First-principles data

- AlB2-type TaB2, +3.6% axial strain in the [11-20] direction: r2SCAN meta-GGA density of states within about 0.2 eV of the Fermi level 0.317 states/eV per atom, mean Fermi velocity 8.997 10⁵ m/s, energy relative to the unstrained cell 17.05 meV/atom, uniaxial stress, positive in tension 16.05 GPa
- CdCr2VO6 in No. 146, 12% unlike-species pairs, R3 ordering: DFT (PBEsol) net magnetic moment 0.7 μB/atom
- PtMoSe4 in No. 12: rev-vdW-DF2 density of states within about 0.2 eV of the Fermi level 0.580 states/eV per atom
- BeAg2SiS4 in No. 5, ordered C2 structure: PET-OMAD-S (machine-learned potential) transverse speed of sound in a polycrystal 1.914 km/s, elastic Debye temperature 242.3 K
- Ba4Bi2S in No. 139: DFT (PBEsol) mean electron effective mass 0.09 m_e
- ThRhP in F-43m: MACE-MPA-0 (machine-learned potential) formation energy -1.0 eV/atom
- ordered W0.5Mo0.5S1.5Se0.5, isolated sheet, +2% in-plane uniaxial strain perpendicular to the shortest lattice vector, other dimensions fixed: revTPSS (remark: doubtful) electron affinity 4.4 eV
- In8P3Sb5 in Cm, Cm order with 42% unlike pairs: r2SCAN meta-GGA formation energy -0.3 eV/atom